Calculated properties

formula  symmetry  case  theory  remark  result  experiment
NiAu2As2  P21/c, #14  -  r2SCAN+rVV10  -  V/N 16.8 Å³ per atom  -
Ti3NbGe2  Pmm2  -  r²SCAN  -  formation energy per atom -0.66 eV atom⁻¹  -
Mn2GeTaSe6  P3, #143  -  r2SCAN+rVV10  the magnetic order is undecided  largest atomic magnetic moment 4.28 Bohr magnetons; saturation magnetisation μ_0M_s 0.23 T; magnitude of the spin polarization at the Fermi level 25 %; energy gain of the FM state over the most stable alternative spin configuration -26 meV per magnetic atom  -
ZnRh2SiS6  Imma, #74  -  PET-MAD, harmonic, on a structure that the potential relaxed and DFT didn't  -  wavenumber of the lowest-lying q = 0 optical phonon computed with an ML potential (negative for an unstable mode) 80 1/cm; MLIP highest zone-center phonon frequency without the non-analytical correction 423 1/cm; phonon ω_min over cell-doubling q (ML potential, < 0 if imaginary) 41 1/cm; imaginary soft-mode frequency from an ML potential (most negative value, 0 if none) 0 1/cm; highest phonon frequency from a machine-learned interatomic potential 426 1/cm; MLIP-predicted mean phonon wavenumber 252 1/cm  -
Y2Cr3Sn5  Pmma, #51  -  r²SCAN  -  magnetic moment per atom 0.00 μB/atom  -
Hf2GeO6  P321, #150  -  r2SCAN+U  -  formation energy per atom -3.21 eV atom⁻¹  -
SrCdAlF7  P4mm  -  r²SCAN  -  ρ_calc 4.53 g/cm3; energy above the lowest-energy combination of other phases 129 meV/atom; cohesive energy per atom 4.72 eV atom⁻¹  -
MoP  P-6m2  -  r²SCAN  -  ρ_calc 7.31 g/cm3; cohesive energy per atom 5.21 eV atom⁻¹; electronic density of states at the Fermi level N(E_F) 0.37 per eV per atom  density 7.2 g/cm³ (X-ray)
LaCoGeO5  P212121, #19  treated as non-magnetic  r2SCAN+U+rVV10  -  formation energy per atom -2.35 eV atom⁻¹  -
NaBiMgIrO6  R3  -  HSE  -  calculated smallest direct gap 1.39 eV; ρ_calc 7.55 g/cm3  -
Y2ZnNiSe5  P1  -  r2SCAN+rVV10  -  largest atomic magnetic moment 1.30 Bohr magnetons; saturation magnetisation μ_0M_s 0.00 T; magnitude of the spin polarization at the Fermi level 10 %  -
NbV4Ga3  P4/mmm, #123  -  r²SCAN  -  incompressibility 133 GPa  -
Fe3AlF12  C2, #5  -  r2SCAN+U  -  V/N 16.5 Å³ per atom  -
Nb5Si3 (pentaniobium trisilicide)  I4/mcm, #140  reaction: uptake_H2  the RPA on a reaction (on r2SCAN's orbitals)  -  exothermicity of H2 uptake (RPA) 0.03 eV per molecule  -
Hf3Co2Pd13Sn2  C2/m  -  GGA-PBEsol  the magnetic order is undecided  largest atomic magnetic moment 0.96 Bohr magnetons; saturation magnetisation μ_0M_s 0.06 T; magnitude of the spin polarization at the Fermi level 65 %; energy gain of the FM state over the most stable alternative spin configuration 3 meV per magnetic atom  -
BaFeTe3  P1, #1  -  r²SCAN  -  formation energy per atom -0.83 eV atom⁻¹  -
Na2CaMoO4  Pmn21  -  r²SCAN  -  V/N 14.4 Å³ per atom  -
TiWN2  P4/mmm  -  r²SCAN  -  modulus of rigidity 128 GPa; Young's modulus E 342 GPa  -
(21-30) Tb6CrSbTe surface  P-6, #174  -  r²SCAN  -  surface energy per unit area 0.90 J/m^2  -
Cs2Hg3Sn2  P-43m, #215  -  r²SCAN  -  magnetic moment per atom 0.00 μB/atom  -
Ba2Sn2Te  R-3m, #166  -  r²SCAN  -  ρ_calc 5.47 g/cm3; energy above the lowest-energy combination of other phases 13 meV/atom; cohesive energy per atom 3.83 eV atom⁻¹; electronic density of states at the Fermi level N(E_F) 0.02 per eV per atom  -
ScCoPdIn  P4/nmm, #129  -  r2SCAN+rVV10  -  V/N 16.2 Å³ per atom  -
La2WO5  Cm, #8  -  r²SCAN  -  magnetic moment per atom 0.00 μB/atom  -
PbAuInO5  Ccce  -  r2SCAN+rVV10  -  magnetic moment per atom 0.00 μB/atom  -
NaEuNb2O6  Fm-3m  -  r²SCAN  the magnetic order is undecided  largest atomic magnetic moment 6.77 Bohr magnetons; saturation magnetisation μ_0M_s 0.63 T; magnitude of the spin polarization at the Fermi level 19 %; energy gain of the FM state over the most stable alternative spin configuration 1 meV per magnetic atom  -
TcAg2Zn  P2/m, #10  -  r²SCAN  -  ρ_calc 10.08 g/cm3; energy above the lowest-energy combination of other phases 40 meV/atom; cohesive energy per atom 3.38 eV atom⁻¹; electronic density of states at the Fermi level N(E_F) 0.35 per eV per atom  -
Sc4Mg3Ag3  P4/nmm, #129  -  r²SCAN  the magnetic order is undecided  largest atomic magnetic moment 0.28 Bohr magnetons; saturation magnetisation μ_0M_s 0.02 T; magnitude of the spin polarization at the Fermi level 2 %; energy gain of the FM state over the most stable alternative spin configuration 1 meV per magnetic atom  -
Na6Li6Hf4Ti3S18  P-1, #2  -  r²SCAN  -  calculated band gap 0.00 eV  -
Co2Au2Se5  P21/m, #11  -  r2SCAN+rVV10  without spin-orbit coupling  calculated band gap 0.06 eV  -
LaTiSbS6  P21/m, #11  treated as non-magnetic  r2SCAN+rVV10  -  V/N 23.2 Å³ per atom  -
GaSe (gallium monoselenide)  Pbca, #61  -  QSGW with the vertex  -  quasiparticle band gap from QSGW including vertex corrections 2.49 eV; lowest direct QP bandgap (QSGW incl. vertex correction) 2.63 eV  GaSe (layered): band gap 2.05 eV (300 K, direct); GaSe (phase not stated): smallest direct gap 2.02 eV (single crystal, 298 K)
K4AgCuGeF12  I41md, #109  -  r2SCAN+U  -  largest atomic magnetic moment 0.81 Bohr magnetons; saturation magnetisation μ_0M_s 0.00 T; energy gain of the FM state over the most stable alternative spin configuration -34 meV per magnetic atom  -